Calculated properties

Formula; Symmetry; System; Theory; Result
BiCs₃O₃; P2₁3; -; r²SCAN+rVV10; "second-order elastic constant C11 28.3 GPa; second-order elastic constant C12 17.6 GPa; second-order elastic constant C44 10.7 GPa"
Sn₂NiMg₂; I4₁/amd; 119Sn Mössbauer spectrum; DFT (r2SCAN); "Sn IS vs. CaSnO₃ or SnO₂ 2.13 mm/s; electric quadrupole splitting at the tin nucleus 1.49 mm/s; principal EFG component V_zz at the Sn site -17.9 ×10²¹ V/m²; η of the EFG at Sn 0.13"